Relaxed structures from a DFT study of In on Al's site at the Al core of the 30° Shockley partial in AlAs (F-43m)

They can include metastable forms and reference structures, such as a clean host or a free molecule. Learned potentials proposed many of the starting structures, and made any amorphous part.

The defect in the perfect supercell (Al287As288In, charge -2), relaxed in r2SCAN:
576
Lattice="20.8685 -19.675 0 20.8685 19.675 0 0 0 16.0646" pbc="T T T"
As 20.869 -17.217 0
Al 23.187 -16.398 0.001
As 16.231 -13.934 0
As 23.185 -13.939 0.001
Al 18.55 -13.117 0.001
Al 25.503 -13.121 0.001
As 11.594 -10.657 0
As 18.549 -10.658 0
As 25.5 -10.662 0.001
Al 13.912 -9.838 0
Al 20.867 -9.839 0.001
Al 27.818 -9.843 0.003
As 13.912 -7.379 0
As 20.865 -7.38 0
As 27.797 -7.382 0.011
Al 9.276 -6.559 0
Al 16.23 -6.56 0
Al 23.183 -6.56 0.001
Al 30.108 -6.56 0.018
As 9.276 -4.1 0
As 16.231 -4.101 0
As 23.186 -4.101 0
As 30.142 -4.099 0.001
As 37.101 -4.1 0
Al 4.639 -3.28 0
Al 11.594 -3.281 0
Al 18.55 -3.282 0
Al 25.505 -3.28 0.001
Al 32.451 -3.248 0.018
As 4.638 -0.821 0
As 11.595 -0.821 0
As 18.551 -0.823 0
As 25.506 -0.821 0
As 32.455 -0.794 0.011
As 39.42 -0.819 0
Al 0.002 -0.001 0.001
Al 6.957 -0.002 0
Al 13.913 -0.002 0
Al 20.869 -0.002 0
Al 27.824 0 0.001
Al 34.782 0.007 0.002
As 6.956 2.457 0
As 13.913 2.457 0
As 20.87 2.457 0
As 27.825 2.459 0
As 34.782 2.465 0.001
Al 9.275 3.275 0.001
Al 16.233 3.274 0
Al 23.188 3.277 0
Al 30.142 3.283 0
Al 37.101 3.282 0.001
As 9.275 5.734 0
As 16.233 5.733 0
As 23.188 5.737 0
As 30.143 5.741 0
Al 11.594 6.554 0.001
Al 18.551 6.555 0
Al 25.507 6.557 0
Al 32.462 6.559 0
As 11.594 9.015 0
As 18.552 9.015 0
As 25.507 9.017 0
Al 13.925 9.804 0.019
Al 20.871 9.836 0
Al 27.825 9.838 0
As 20.873 12.295 0
As 27.827 12.297 0
Al 16.265 13.114 0.019
Al 23.191 13.115 -0.001
As 23.189 15.575 0
Al 18.552 16.395 0.001
As 13.982 12.246 0.115
Al 19.709 -16.397 2.009
As 19.708 -13.938 2.008
As 26.665 -13.938 2.008
Al 15.072 -13.116 2.009
Al 22.026 -13.119 2.009
As 15.071 -10.657 2.008
As 22.025 -10.66 2.009
As 28.983 -10.659 2.008
Al 10.435 -9.837 2.008
Al 17.39 -9.838 2.009
Al 24.342 -9.84 2.01
As 10.435 -7.378 2.007
As 17.389 -7.38 2.008
As 24.334 -7.381 2.013
As 31.302 -7.379 2.008
Al 12.753 -6.559 2.008
Al 19.707 -6.561 2.009
Al 26.648 -6.559 2.017
Al 33.622 -6.56 2.04
As 5.798 -4.099 2.008
As 12.754 -4.1 2.008
As 19.709 -4.102 2.008
As 26.663 -4.1 2.01
As 33.621 -4.099 2.008
Al 8.117 -3.28 2.008
Al 15.072 -3.281 2.008
Al 22.027 -3.281 2.009
Al 28.982 -3.279 2.009
Al 35.941 -3.279 2.009
As 1.162 -0.82 2.009
As 8.117 -0.821 2.008
As 15.072 -0.822 2.008
As 22.028 -0.822 2.008
As 28.982 -0.819 2.009
As 35.94 -0.82 2.008
Al 3.48 -0.001 2.009
Al 10.435 -0.003 2.009
Al 17.392 -0.004 2.008
Al 24.346 -0.001 2.008
Al 31.297 0.015 2.016
Al 38.26 -0.001 2.008
As 3.479 2.458 2.008
As 10.435 2.456 2.009
As 17.392 2.455 2.008
As 24.347 2.458 2.008
As 31.3 2.471 2.012
As 38.259 2.459 2.008
Al 5.798 3.277 2.008
Al 12.754 3.275 2.009
Al 19.71 3.276 2.008
Al 26.665 3.279 2.008
Al 33.621 3.282 2.01
As 12.754 5.734 2.009
As 19.711 5.735 2.008
As 26.666 5.738 2.008
As 33.621 5.741 2.009
Al 15.078 6.539 2.016
Al 8.116 6.556 2.008
Al 22.029 6.556 2.008
Al 28.984 6.56 2.008
As 15.084 8.993 2.024
As 22.03 9.016 2.008
As 28.985 9.019 2.008
Al 10.434 9.835 2.009
Al 17.397 9.831 2.012
Al 24.349 9.836 2.008
As 17.416 12.292 2.023
As 24.35 12.296 2.007
Al 19.727 13.115 2.016
Al 26.668 13.116 2.008
As 19.713 15.575 2.009
Al 22.031 16.396 2.009
As 20.869 -17.217 4.016
Al 23.188 -16.397 4.016
As 16.23 -13.937 4.016
As 23.187 -13.938 4.016
Al 18.549 -13.118 4.017
Al 25.506 -13.118 4.016
As 11.593 -10.657 4.016
As 18.548 -10.659 4.016
As 25.505 -10.659 4.016
Al 13.912 -9.838 4.016
Al 20.866 -9.84 4.017
Al 27.823 -9.839 4.017
As 13.912 -7.379 4.016
As 20.863 -7.381 4.018
As 27.821 -7.379 4.017
Al 9.277 -6.559 4.016
Al 16.23 -6.56 4.016
Al 23.18 -6.56 4.02
Al 30.141 -6.56 4.016
As 9.276 -4.1 4.016
As 16.231 -4.101 4.016
As 23.185 -4.1 4.017
As 30.143 -4.1 4.016
As 37.101 -4.1 4.016
Al 4.64 -3.279 4.016
Al 11.595 -3.281 4.016
Al 18.55 -3.283 4.016
Al 25.504 -3.279 4.017
Al 32.461 -3.278 4.016
As 4.639 -0.82 4.016
As 11.595 -0.822 4.016
As 18.551 -0.824 4.015
As 25.504 -0.82 4.017
As 32.461 -0.818 4.016
As 39.419 -0.821 4.016
Al 0.001 -0.001 4.016
Al 6.958 -0.001 4.016
Al 13.913 -0.003 4.016
Al 20.869 -0.003 4.016
Al 27.823 0 4.017
Al 34.78 0 4.016
As 6.957 2.458 4.016
As 13.914 2.456 4.016
As 20.87 2.456 4.015
As 27.824 2.46 4.017
As 34.78 2.459 4.016
Al 9.276 3.278 4.016
Al 16.235 3.269 4.019
Al 23.188 3.277 4.016
Al 30.14 3.285 4.019
Al 37.099 3.278 4.016
As 9.276 5.737 4.016
As 16.238 5.725 4.022
As 23.189 5.736 4.015
As 30.142 5.743 4.017
Al 11.595 6.556 4.016
Al 18.554 6.553 4.018
Al 25.507 6.557 4.016
Al 32.461 6.559 4.017
As 11.595 9.016 4.016
As 18.556 9.012 4.019
As 25.508 9.017 4.015
Al 13.915 9.831 4.02
Al 20.874 9.834 4.017
Al 27.826 9.838 4.016
As 13.918 12.291 4.033
As 20.882 12.294 4.021
As 27.828 12.297 4.015
Al 16.237 13.115 4.019
Al 23.197 13.116 4.018
As 23.19 15.575 4.016
Al 18.552 16.394 4.016
Al 19.709 -16.397 6.024
As 19.709 -13.938 6.024
As 26.666 -13.938 6.024
Al 15.071 -13.118 6.024
Al 22.027 -13.118 6.024
As 15.07 -10.658 6.024
As 22.027 -10.659 6.024
As 28.984 -10.658 6.024
Al 10.434 -9.837 6.024
Al 17.389 -9.839 6.024
Al 24.345 -9.839 6.024
As 10.435 -7.378 6.024
As 17.387 -7.38 6.024
As 24.344 -7.38 6.024
As 31.301 -7.379 6.024
Al 12.753 -6.559 6.024
Al 19.704 -6.56 6.025
Al 26.663 -6.559 6.024
Al 33.621 -6.559 6.024
As 5.799 -4.099 6.024
As 12.754 -4.1 6.024
As 19.708 -4.101 6.024
As 26.664 -4.1 6.024
As 33.621 -4.099 6.024
Al 8.117 -3.28 6.024
Al 15.072 -3.282 6.024
Al 22.026 -3.28 6.024
Al 28.983 -3.28 6.024
Al 35.94 -3.28 6.024
As 1.161 -0.821 6.024
As 8.117 -0.82 6.024
As 15.073 -0.823 6.024
As 22.027 -0.821 6.024
As 28.983 -0.82 6.024
As 35.94 -0.821 6.024
Al 3.479 -0.001 6.024
Al 10.436 -0.001 6.024
Al 17.392 -0.008 6.025
Al 24.345 0 6.024
Al 31.302 0.001 6.024
Al 38.259 -0.001 6.024
As 17.395 2.45 6.024
As 3.479 2.458 6.024
As 10.436 2.458 6.024
As 24.346 2.459 6.024
As 31.302 2.461 6.024
As 38.259 2.458 6.024
Al 5.798 3.278 6.024
Al 12.755 3.276 6.024
Al 19.712 3.274 6.024
Al 26.664 3.279 6.024
Al 33.62 3.279 6.024
As 12.755 5.736 6.024
As 19.714 5.733 6.024
As 26.665 5.739 6.024
As 33.621 5.739 6.024
Al 8.116 6.557 6.024
Al 15.075 6.551 6.024
Al 22.031 6.555 6.024
Al 28.982 6.562 6.024
As 15.077 9.01 6.024
As 22.034 9.014 6.024
As 28.984 9.02 6.024
Al 10.435 9.836 6.024
Al 17.395 9.833 6.024
Al 24.351 9.836 6.024
As 17.398 12.293 6.024
As 24.356 12.295 6.024
Al 19.716 13.115 6.024
Al 26.672 13.117 6.024
As 19.712 15.574 6.024
Al 22.03 16.395 6.024
As 20.869 -17.217 8.032
Al 23.188 -16.397 8.032
As 16.23 -13.937 8.032
As 23.187 -13.938 8.032
Al 18.549 -13.118 8.032
Al 25.506 -13.118 8.032
As 11.593 -10.656 8.032
As 18.548 -10.659 8.032
As 25.505 -10.659 8.032
Al 13.912 -9.838 8.032
Al 20.866 -9.84 8.032
Al 27.823 -9.839 8.032
As 13.912 -7.379 8.032
As 20.863 -7.381 8.031
As 27.821 -7.379 8.032
Al 9.277 -6.559 8.033
Al 16.23 -6.56 8.033
Al 23.18 -6.56 8.029
Al 30.141 -6.559 8.032
As 9.276 -4.1 8.032
As 16.231 -4.101 8.033
As 23.185 -4.1 8.032
As 30.143 -4.099 8.033
As 37.101 -4.1 8.032
Al 4.64 -3.279 8.032
Al 11.595 -3.281 8.033
Al 18.55 -3.283 8.033
Al 25.504 -3.279 8.031
Al 32.461 -3.278 8.032
As 4.639 -0.82 8.032
As 11.595 -0.822 8.032
As 18.551 -0.824 8.034
As 25.504 -0.82 8.032
As 32.461 -0.818 8.032
As 39.419 -0.821 8.032
Al 0.001 -0.001 8.032
Al 6.958 -0.001 8.032
Al 13.913 -0.003 8.032
Al 20.869 -0.003 8.033
Al 27.823 0 8.031
Al 34.78 0 8.032
As 6.957 2.458 8.032
As 13.914 2.456 8.032
As 20.87 2.456 8.033
As 27.824 2.46 8.031
As 34.78 2.459 8.032
Al 9.276 3.278 8.032
Al 16.235 3.269 8.03
Al 23.188 3.277 8.033
Al 30.14 3.285 8.029
Al 37.099 3.278 8.032
As 9.276 5.737 8.032
As 16.238 5.726 8.027
As 23.189 5.736 8.033
As 30.142 5.743 8.031
Al 11.595 6.556 8.032
Al 18.554 6.553 8.031
Al 25.507 6.557 8.033
Al 32.461 6.56 8.032
As 11.595 9.016 8.032
As 18.556 9.012 8.03
As 25.508 9.017 8.033
Al 13.915 9.831 8.029
Al 20.874 9.834 8.031
Al 27.826 9.838 8.033
As 13.919 12.292 8.015
As 20.882 12.294 8.027
As 27.828 12.297 8.033
Al 16.237 13.115 8.029
Al 23.197 13.116 8.03
As 23.191 15.575 8.032
Al 18.552 16.395 8.032
Al 19.709 -16.397 10.04
As 19.708 -13.938 10.04
As 26.665 -13.938 10.04
Al 15.072 -13.116 10.04
Al 22.026 -13.119 10.04
As 15.071 -10.657 10.04
As 22.025 -10.66 10.04
As 28.983 -10.659 10.04
Al 10.435 -9.837 10.04
Al 17.39 -9.838 10.04
Al 24.343 -9.84 10.039
As 10.435 -7.378 10.041
As 17.389 -7.379 10.04
As 24.334 -7.381 10.036
As 31.302 -7.38 10.04
Al 12.753 -6.559 10.041
Al 19.707 -6.561 10.04
Al 26.649 -6.559 10.032
Al 33.622 -6.56 10.009
As 5.798 -4.099 10.04
As 12.754 -4.1 10.04
As 19.709 -4.102 10.041
As 26.663 -4.099 10.039
As 33.621 -4.099 10.04
Al 8.117 -3.28 10.04
Al 15.072 -3.281 10.041
Al 22.027 -3.281 10.04
Al 28.982 -3.279 10.04
Al 35.941 -3.279 10.04
As 1.162 -0.82 10.04
As 8.117 -0.821 10.04
As 15.072 -0.822 10.041
As 22.028 -0.822 10.041
As 28.983 -0.819 10.039
As 35.94 -0.82 10.04
Al 3.48 -0.001 10.04
Al 10.435 -0.003 10.04
Al 17.392 -0.004 10.041
Al 24.346 -0.001 10.041
Al 31.297 0.015 10.032
Al 38.26 -0.001 10.04
As 3.479 2.458 10.04
As 10.435 2.456 10.04
As 17.392 2.455 10.041
As 24.347 2.458 10.041
As 31.3 2.471 10.036
As 38.259 2.459 10.04
Al 5.798 3.277 10.04
Al 12.754 3.275 10.04
Al 19.71 3.276 10.041
Al 26.665 3.279 10.04
Al 33.621 3.283 10.039
As 12.754 5.734 10.04
As 19.711 5.735 10.041
As 26.666 5.738 10.04
As 33.621 5.741 10.039
Al 15.078 6.54 10.033
Al 8.116 6.556 10.041
Al 22.029 6.556 10.041
Al 28.984 6.56 10.04
As 15.084 8.994 10.025
As 22.03 9.016 10.041
As 28.984 9.019 10.04
Al 10.434 9.835 10.04
Al 17.398 9.832 10.037
Al 24.349 9.836 10.041
As 17.416 12.292 10.025
As 24.35 12.296 10.041
Al 19.728 13.115 10.033
Al 26.668 13.116 10.041
As 19.713 15.575 10.039
Al 22.031 16.396 10.04
As 13.982 12.246 11.933
As 20.869 -17.217 12.048
Al 23.187 -16.398 12.048
As 16.231 -13.934 12.048
As 23.185 -13.939 12.048
Al 18.55 -13.117 12.048
Al 25.503 -13.121 12.048
As 11.594 -10.657 12.048
As 18.549 -10.658 12.048
As 25.5 -10.662 12.047
Al 13.912 -9.838 12.048
Al 20.867 -9.839 12.048
Al 27.818 -9.843 12.047
As 13.912 -7.379 12.048
As 20.865 -7.38 12.048
As 27.797 -7.382 12.038
Al 9.276 -6.559 12.049
Al 16.23 -6.56 12.049
Al 23.183 -6.56 12.048
Al 30.109 -6.56 12.031
As 9.276 -4.1 12.048
As 16.231 -4.101 12.048
As 23.186 -4.101 12.048
As 30.142 -4.099 12.048
As 37.101 -4.1 12.048
Al 4.639 -3.28 12.048
Al 11.594 -3.281 12.049
Al 18.55 -3.282 12.049
Al 25.505 -3.28 12.048
Al 32.451 -3.247 12.03
As 4.638 -0.821 12.048
As 11.595 -0.821 12.048
As 18.551 -0.823 12.049
As 25.506 -0.821 12.048
As 32.455 -0.794 12.037
As 39.42 -0.819 12.048
Al 0.002 -0.001 12.048
Al 6.957 -0.002 12.048
Al 13.913 -0.002 12.049
Al 20.869 -0.002 12.049
Al 27.824 0 12.048
Al 34.782 0.007 12.047
As 6.956 2.457 12.048
As 13.913 2.457 12.048
As 20.87 2.457 12.049
As 27.825 2.459 12.048
As 34.781 2.465 12.047
Al 9.275 3.275 12.048
Al 16.233 3.274 12.049
Al 23.188 3.277 12.049
Al 30.142 3.283 12.048
Al 37.101 3.282 12.048
As 9.275 5.734 12.048
As 16.233 5.733 12.049
As 23.188 5.737 12.049
As 30.143 5.741 12.048
Al 11.594 6.554 12.048
Al 18.551 6.555 12.048
Al 25.507 6.557 12.049
Al 32.462 6.559 12.048
As 11.594 9.015 12.048
As 18.552 9.015 12.048
As 25.507 9.017 12.048
Al 13.925 9.804 12.03
Al 20.871 9.836 12.048
Al 27.825 9.838 12.049
As 20.874 12.295 12.048
As 27.827 12.297 12.048
Al 16.265 13.114 12.03
Al 23.191 13.115 12.049
As 23.189 15.575 12.048
Al 18.552 16.395 12.048
Al 19.714 -16.392 14.057
As 19.71 -13.934 14.056
As 26.657 -13.947 14.056
Al 15.072 -13.116 14.057
Al 22.028 -13.117 14.057
As 15.071 -10.657 14.056
As 22.026 -10.658 14.057
As 28.963 -10.68 14.057
Al 10.435 -9.837 14.056
Al 17.39 -9.838 14.057
Al 24.344 -9.839 14.057
As 10.435 -7.378 14.056
As 17.389 -7.379 14.056
As 24.34 -7.38 14.057
As 31.165 -7.428 14.056
Al 12.753 -6.559 14.057
Al 19.707 -6.56 14.057
Al 26.657 -6.56 14.057
In 33.621 -6.559 14.057
As 5.798 -4.1 14.056
As 12.754 -4.1 14.056
As 19.709 -4.101 14.057
As 26.664 -4.1 14.057
As 33.621 -3.953 14.056
Al 8.117 -3.28 14.057
Al 15.072 -3.281 14.057
Al 22.027 -3.281 14.057
Al 28.982 -3.279 14.057
Al 35.962 -3.248 14.057
As 1.159 -0.822 14.056
As 8.117 -0.821 14.056
As 15.072 -0.822 14.056
As 22.029 -0.822 14.056
As 28.984 -0.819 14.056
As 35.954 -0.794 14.056
Al 3.478 -0.004 14.057
Al 10.435 -0.002 14.057
Al 17.392 -0.004 14.057
Al 24.347 -0.001 14.057
Al 31.3 0.007 14.056
Al 38.27 0.014 14.056
As 3.475 2.454 14.056
As 10.435 2.457 14.056
As 17.392 2.455 14.057
As 24.347 2.458 14.056
As 31.301 2.466 14.056
As 38.264 2.47 14.056
Al 5.793 3.271 14.057
Al 12.754 3.276 14.057
Al 19.71 3.276 14.057
Al 26.665 3.279 14.056
Al 33.621 3.282 14.057
As 12.754 5.736 14.057
As 19.711 5.736 14.056
As 26.666 5.738 14.056
As 33.621 5.74 14.056
Al 8.105 6.541 14.057
Al 15.074 6.553 14.057
Al 22.029 6.557 14.057
Al 28.984 6.56 14.056
As 15.074 9.014 14.056
As 22.03 9.016 14.056
As 28.984 9.019 14.056
Al 10.411 9.805 14.056
Al 17.393 9.834 14.057
Al 24.348 9.836 14.056
As 17.394 12.294 14.056
As 24.35 12.296 14.056
Al 19.713 13.115 14.056
Al 26.668 13.116 14.056
As 19.71 15.574 14.056
Al 22.029 16.394 14.056
